First-principles data

Compound	Case	Functional	Remark	Passivation reaction energy (negative if exothermic) exchanging atoms with O2 molecules and H2 molecules (Fermi level at mid-gap of Si) [eV]	Passivation reaction energy (negative if exothermic) from H2O, releasing 1/2 H2 (Fermi level at mid-gap of Si) [eV]
Si(001)/SiO2 system	Si dangling bond (backed by three Si, a model of the Pb1 centre) with added OH near the interface, 0.7 Å into the Si from interface 2	r²SCAN	one site in one model; the site was built around H, so may be tight; a lower structure may be missing; not checked against measurements	-4.26	-1.78